DFT results

With rev-vdW-DF2, we obtain for SiH3 adsorbed on a Ni/Si-terminated NiSi(111) slab already carrying 1.9 dmap per nm² (1.54 nm² cell, dmap: 1-dimethylamino-2-propoxide) (remark: the layer has a lower arrangement that the search missed) a shortest bond from adsorbate Si to surface Si of 2.35 angstrom and a Si–H bond length in the adsorbate of 1.50 angstrom.